Simulation summary

Rb4Sc3UTe8 [R-3m] was studied in r2SCAN+rVV10, where its site moments (U) equals 2.74 μB.
K$_3$Pu(PO$_4$)$_2$ [P2$_1$/m] was studied in DFT (r2SCAN), where its site moments (Pu) equals 4.45 μB.